Computed values

## amorphous SiO2 surface with 4.1 OH groups per nm², band of the Si-O stretch of OH bonded to Si (mixed with the motion of the slab's own bonds; the lower in wavenumber of 2 such; 3 modes per cell), 1.5 nm² surface cell
PBEsol results
remark: one small patch, and a learned potential made the glass
average length of the bonds undergoing the stretching vibration: 1.637 Å